Simulation summary

1. chalcopyrite ZnGeAs2 (I-42d), +4.5% biaxial strain in the (001) plane, other dimensions held: SevenNet-l3i5 (machine-learned potential) strain energy 35.34 meV/atom, average in-plane stress (σ_xx + σ_yy)/2 (tensile > 0) 4.819 GPa
2. Pt-Cu compound PtCu2 (P-3m1, #164), +0.5% biaxial strain parallel to (0001): EAM (force field) strain energy 0.530 meV/atom, average in-plane stress (σ_xx + σ_yy)/2 (tensile > 0) 1.359 GPa
3. Sn3GeO8 (P2, #3), +2% [010] uniaxial strain, lateral dimensions fixed: GGA-PBE strain energy 3.332 meV/atom, uniaxial tensile stress (negative in compression) 4.363 GPa
4. In4GaSb5 (Cm), +2.4% biaxial strain in the (001) plane, other dimensions held: SevenNet-l3i5 (machine-learned potential) strain energy 9.732 meV/atom, average in-plane stress (σ_xx + σ_yy)/2 (tensile > 0) 1.766 GPa